Calculated properties

Q: What does one-shot HSE06 on r2SCAN+rVV10 orbitals and geometries give for an isolated slab with 8 metal-atom layers built from bulk ferroelectric Pca21 ZrO2 in the (101) orientation (polar axis c, with 3 × (O replaced by NH) on each face per 37 Å² cell, faces named by its polarization as cut) (remark: not checked against measurements; the film left that phase as it relaxed, and what it became depends on the search; sensitive to the arrangement of H; the k-mesh can miss a band edge)?
A: The IE (positive polar face) is 5.24 eV, the E_vac − E_VBM at the negative polar surface is 5.24 eV, the electron affinity (positive polarization face) is 0.81 eV, the depth of the conduction band minimum below the vacuum level of the negative polar face is 0.81 eV and the calculated VBM–CBM gap (counting any surface states) is 4.42 eV.

Q: What does PBEsol ΔSCF on r2SCAN+rVV10 geometries give for an S atom (in OS; bonded to O, and to 2 Ru of the surface) of reacted SOCl2 (split into OS (on Ru) and 2 × Cl (on Ru)) on pristine Ru(0001) (coverage 0.99 per nm²) (remark: other products may be lower)?
A: The sulfur 2p3/2 electron binding energy below the Fermi level after calibration against a single experimental peak is 162.91 eV.

Q: What does r2SCAN ΔSCF give for a Ga atom (with a share of the trapped electrons; neighbours O at 1.90, 1.94 and 1.97 Å; nearest metal In at 2.71 Å; 1.58 Å from the defect) at an O vacancy holding one H (charge -1; as H on metal; the missing O was bonded to 1 In and 2 Ga; nearest metals Ga at 1.6 Å, In at 1.6 Å, Ga at 2.2 Å, In at 3.1 Å and Ga at 3.6 Å) in amorphous InGaZnO4 (cooled at 3 K/ps) (remark: not checked against measurements; a learned potential made the glass; metals trap two of the electrons, and in HSE06 such forms are almost never as stable as charge +1; without the cell's charged background, about 0.2 eV higher per unit of positive charge)?
A: The Ga 2p core-level binding energy shift relative to the Ga average in the defect-free film is -0.45 eV.

Task: estimate the scalar-relativistic r2SCAN result for an isolated pair of neutral Si and Br atoms (lowest electronic state found, the interaction energy over the bare nuclei's repulsion) (remark: not checked against measurements).
Answer: Coulomb screening factor for atoms 0.2 Å apart 0.263, Coulomb screening factor for atoms 0.25 Å apart 0.205, Coulomb screening factor for atoms 0.3 Å apart 0.159, Coulomb screening factor for atoms 0.35 Å apart 0.126, Coulomb screening factor for atoms 0.4 Å apart 0.103 and Coulomb screening factor for atoms 0.45 Å apart 0.0852

Q: What does HSE06-D3(BJ)//r2SCAN+rVV10 give for the reaction Ge2H6(g) → GeH3* + GeH3* (dissociative adsorption; GeH3 goes to the Ge atom and GeH3 to the Si atom) at the two atoms of one dimer (bare Si and bare Ge) on (001)-(2×1) surface of Si0.75Ge0.25 strained to silicon (−1.0%), hydrogen-terminated away from the reaction site (2.36 nm² cell) (remark: r2SCAN+rVV10 missed its lab check on barriers; one random arrangement of the alloy; other bonds change too; the product isn't quite the equation's)?
A: The backward reaction barrier is 1.32 eV.

Q: What does DFT (r2SCAN) give for an O atom (bonded to 2 In and 1 Ga; 2.70 Å from the defect) at an O vacancy (charge 0; the missing O was bonded to 2 In and 1 Ga; nearest metals Ga at 1.6 Å, In at 1.8 Å, In at 1.9 Å, In at 3.1 Å and Ga at 3.3 Å) in non-crystalline In–Ga–Zn oxide with [In]:[Ga]:[Zn] = 4:2:3 (remark: such values missed their lab check; a learned potential made the glass)?
A: The C_Q(¹⁷O) is 4.33 MHz and the quadrupole asymmetry parameter η is 0.43.

Q: What does r2SCAN+rVV10 give for t-phase (P42/nmc) ZrO2 with Gd and Ce dopants on 12.5% and 6.25% of the cation sites and compensating vacancies on 3.12% of the O sublattice (stress-free, one quasi-random Zr26Gd4Ce2O62 cell) (remark: not checked against measurements; the tetragonal cell is distorted, and is tetragonal only on average)?
A: The ⟨ε_∞⟩ is 5.08.

Task: estimate the PBEsol ΔSCF on r2SCAN+rVV10 geometries result for a Cl atom (bonded to Si, and to Mg of the surface; Cl-Si 2.27 Å, Cl-surface Mg 2.55 Å; one of 2 alike) of intact adsorbed Si2Cl6 on bare MgO(100) (coverage 0.71 per nm²) (remark: not checked against measurements; a bond of the surface opens).
Answer: Cl 2p3/2 XPS chemical shift referenced to the Cl atom bonded to Si in the free Si2Cl6 molecule -3.06 eV

Task: estimate the r2SCAN+rVV10 with PBEsol's Born charges and ε∞ result for rutile TiO2 with 1 Si for Ti in 8 formula units ((110) film at 0% biaxial strain, space group C2/m, the ideal rutile cell's axes a ≤ b, single domain at 0 K and fixed strain) (remark: this method missed its lab check; for one orientation of the dopants; undoped rutile TiO2 comes out much too soft).
Answer: lowest principal static dielectric constant 77.9, principal static dielectric constant ε_2 (ε_1 ≤ ε_2 ≤ ε_3) 91.9 and static dielectric constant ε_s (largest principal component) 119

Task: estimate the ωB97M-V//ωB97X-D3(BJ) result for B(CH3)3 + Zn(C2H5)2 → B(CH2CH3)(CH3)2 + Zn(C2H5)(CH3) (gas-phase ligand exchange).
Answer: ratio of the Eckart tunneling-corrected to the uncorrected rate constant for the highest TS at 100 °C 1, ratio of the Eckart tunneling-corrected to the uncorrected rate constant for the highest TS at 200 °C 1, ratio of the Eckart tunneling-corrected to the uncorrected rate constant for the highest TS at 300 °C 1 and ratio of the Eckart tunneling-corrected to the uncorrected rate constant for the highest TS at 400 °C 1

Task: estimate the scalar-relativistic LDA result for an isolated pair of neutral H and Y atoms (lowest electronic state found, head-on collision, by centre-of-mass energy) (remark: not checked against measurements).
Answer: distance of closest approach at 1 eV 1.248 Å, distance of closest approach at 3 eV 1.158 Å, distance of closest approach at 10 eV 0.972 Å, distance of closest approach at 30 eV 0.752 Å, distance of closest approach at 100 eV 0.517 Å and distance of closest approach at 300 eV 0.3253 Å

Task: estimate the ωB97M-V//ωB97X-D3(BJ) result for gaseous BiPh3 (name: triphenylbismuth) (remark: not checked against measurements; the ion is at best metastable).
Answer: EA (adiabatic) -0.07 eV and vertical photodetachment energy of the anion 0.70 eV

Q: What does r2SCAN+rVV10 give for perovskite-type SrTiO3 in which zirconium replaces 1 of the titanium atoms in 4 formula units ((110) film at 0% biaxial strain, space group P1) (remark: not checked against measurements; for one orientation of the dopants)?
A: The calculated VBM–CBM gap is 2.71 eV.

Task: estimate the transition-state theory on ωB97M-V//r2SCAN+rVV10 result for the reaction O-SiMe2(NMe2)* + H2O + H2O → O-SiMe2(OH)* + HNMe2 + H2O (co-reactant's ligand exchange; following O-H* + SiMe2(NMe2)2 → O-SiMe2(NMe2)* + HNMe2; the grafted Si is bonded to one O of the surface) on α-cristobalite SiO2(101) terminated by 4.9 non-geminal single silanol groups per nm² (1.63 nm² cell) (remark: r2SCAN+rVV10 missed its lab check on barriers).
Answer: common logarithm of the rate constant in s⁻¹ for the adsorbed reactant to cross the barrier at 100 °C 2.6, common logarithm of the rate constant in s⁻¹ for the adsorbed reactant to cross the barrier at 200 °C 4.7, common logarithm of the rate constant in s⁻¹ for the adsorbed reactant to cross the barrier at 300 °C 6.1 and common logarithm of the rate constant in s⁻¹ for the adsorbed reactant to cross the barrier at 400 °C 7.1

Task: estimate the ωB97M-V//r2SCAN+rVV10 result for butanethiol adsorbed on AlN(0001), with NH2 on three in four of the top Al atoms and NH3 on the rest (1.00 nm² cell) (remark: not checked against measurements; the polar slab has an unscreened field).
Answer: E_ads of the molecule (negative = bound) -0.57 eV

Task: estimate the PBEsol on rescaled r2SCAN geometries result for the Cl–vacancy complex in cubic Cu in Fm-3m (remark: not checked against measurements; the small cell strains the interstitial, raising its energy).
Answer: log10 of the vacancy-to-host-atom ratio at which half of the chlorine is trapped at 100 °C -51.3, log10 of the vacancy-to-host-atom ratio at which half of the chlorine is trapped at 400 °C -29.0 and log10 of the vacancy-to-host-atom ratio at which half of the chlorine is trapped at 800 °C -18.7

Q: What does r2SCAN+rVV10 give for hexafluoroacetylacetone (enol) adsorbed on bare Co(0001) (coverage 0.68 per nm², intact)?
A: The substrate deformation energy E_def,sub is 0.28 eV, the adsorbate preparation energy is 2.61 eV, the ΔE_int of the deformed adsorbate and slab is -4.79 eV and the non-local dispersion part of the adsorption energy is -0.84 eV.

Q: What does DFT (r2SCAN) give for an O atom (bonded to 3 In at 2.04 to 2.14 Å) in non-crystalline In–Ga–Zn oxide with [In]:[Ga]:[Zn] = 5:1:3 (defect-free, quenched sample 4) (remark: such values missed their lab check; a learned potential made the glass; the sign means little, as η is near 1)?
A: The C_Q(¹⁷O) is 4.23 MHz and the quadrupole asymmetry parameter η is 0.91.

Q: What does r2SCAN+rVV10 give for CH4 adsorbed on the bare (110) facet of Ta (coverage 0.81 per nm², intact)?
A: The substrate deformation energy E_def,sub is 0.00 eV, the adsorbate preparation energy is 0.00 eV, the ΔE_int of the deformed adsorbate and slab is -0.13 eV, the non-local dispersion part of the adsorption energy is -0.10 eV, the zero-point vibrational energy difference upon adsorption is 0.01 eV and the highest harmonic wavenumber of the adsorbate is 3143 cm-1.

Q: What does HSE06 on r2SCAN geometries give for an O atom (bonded to 1 Ga and 2 Zn at 1.80 to 2.03 Å) in non-crystalline In–Ga–Zn oxide with [In]:[Ga]:[Zn] = 1:1:2 (defect-free, quenched sample 5) (remark: such values missed their lab check; a learned potential made the glass)?
A: The C_Q(¹⁷O) is 4.85 MHz.

Q: What does rev-vdW-DF2 give for NH2/Rh(111) with 1.9 acac nm⁻² preadsorbed (1.57 nm² cell, acac: acetylacetonate) (remark: this method missed its lab check on clean surfaces; the clean surface's cell may differ in width)?
A: The coverage-induced change in adsorption energy from the clean surface (positive if weaker) is -0.04 eV.

Q: What does HISS give for a Si dangling bond (backed by two O and one Ge) near the interface of SiO2 on Ge(001) (1.1 Å into the amorphous SiO2 from interface 2, total charge 0, reaction: Si-H → bare Si + H in a nearby bond) (remark: one path at one site in one model; the same calculation in HSE06 missed its lab check)?
A: The ΔE_rxn is 2.76 eV.

Task: estimate the binary-encounter-Bethe (BEB) theory on Hartree-Fock orbitals with an ωB97M-V threshold result for gaseous ZrBr (name: zirconium monobromide) (remark: not checked against measurements; Hartree-Fock's electronic state may differ from DFT's; a ground state's spin is unsure).
Answer: total cross section for ionization by electron impact at 8 eV 0.466 Å², total cross section for ionization by electron impact at 10 eV 1.38 Å², total cross section for ionization by electron impact at 12 eV 2.54 Å², total cross section for ionization by electron impact at 15 eV 4.64 Å², total cross section for ionization by electron impact at 20 eV 7.07 Å² and total cross section for ionization by electron impact at 30 eV 9.38 Å²

Q: What does HSE06 on r2SCAN geometries give for an Ge atom dissolved interstitially in amorphous SiO2 (Fermi level at mid-gap) (remark: not checked against measurements; a learned potential made the glass; no lower charge was tried)?
A: The most stable charge state is 1 e.

Q: What does transition-state theory on r2SCAN+rVV10 give for methylsilane adsorbed on bare Ge(100), with buckled dimers (p(2×2)) (1.28 nm² cell)?
A: The Arrhenius activation energy of molecular desorption at 250 °C is 0.44 eV, the log10 of the desorption prefactor of the molecularly adsorbed species in s⁻¹ at 250 °C is 15.5, the 150 °C rate constant for desorption as the intact molecule, as log10(k/s⁻¹) is 10.2, the 250 °C rate constant for desorption as the intact molecule, as log10(k/s⁻¹) is 11.2, the 350 °C rate constant for desorption as the intact molecule, as log10(k/s⁻¹) is 11.9 and the 450 °C rate constant for desorption as the intact molecule, as log10(k/s⁻¹) is 12.3.

Task: estimate the CCSD(T)//ωB97X-D3(BJ) result for the IrCl2⁺ + H + 2e⁻ channel in electron ionization of gaseous IrHCl2 (remark: not checked against measurements).
Answer: 0 K thermochemical threshold energy 12.72 eV

Q: What does ωB97M-V//PBE0-D3(BJ) give for the gas-phase reaction TaF3 → TaF2 + F (remark: may be wrong, to judge by measurements; a ground state's spin is unsure)?
A: The bond dissociation enthalpy (BDE) at 298 K is 636.5 kJ/mol, the ΔG_rxn at 298 K and 1 bar is 593 kJ/mol, the ΔG_rxn at 500 K and 1 bar is 565 kJ/mol and the ΔG_rxn at 700 K and 1 bar is 537 kJ/mol.

Q: What does PBEsol on r2SCAN+rVV10 geometries give for a vacancy of O at the 180° domain wall on (100) in polar orthorhombic (Pca21) Hf0.5Zr0.5O2 (with the tetragonal pattern kept and the polar layers in register, cations ordered in planes that alternate along c, charge 0, defect at (0.25, 0.75, 0.25) of the non-polar parent's cell, 3-fold O site, one defect per 51 Å² of wall) (remark: not checked against measurements)?
A: The abs(ΔE) between the two domains is 0.015 eV.

Task: estimate the RPBE//r2SCAN+rVV10 result for MoOF4 adsorbed on bare W(110) (1.13 nm² cell) (remark: not checked against measurements; the adsorbed molecule has a nearly broken bond).
Answer: E_ads of the molecule (negative = bound) -2.11 eV

Q: What does HSE06 on r2SCAN geometries give for an O atom (bonded to 2 In and 2 Zn; 3.12 Å from the defect) at an O vacancy (charge +2; the missing O was bonded to 1 In and 3 Zn; nearest metals Zn at 1.8 Å, Zn at 2.4 Å, Zn at 2.5 Å, Zn at 2.9 Å and In at 3.2 Å) in non-crystalline In–Ga–Zn oxide with [In]:[Ga]:[Zn] = 5:1:6 (remark: such values missed their lab check; a learned potential made the glass)?
A: The C_Q(¹⁷O) is -2.16 MHz.

Task: estimate the B2GP-PLYP-D3(BJ)//ωB97X-D3(BJ) result for gaseous CuCl(OH) (name: chloro(hydroxo)copper) (remark: not checked against measurements).
Answer: IE_v 10.17 eV

Task: estimate the ωB97M-V/C-PCM//B3LYP-D4 with no outer waters result for the aqueous conversion of [Ti(OH)4(H2O)2] and NH3 into [Ti(NH3)(OH)4] with elimination of 2 H2O (remark: not checked against measurements, and ωB97M-V/SMD's mean absolute error on binding constants is 8.1 log units).
Answer: log K at 25 °C 4.7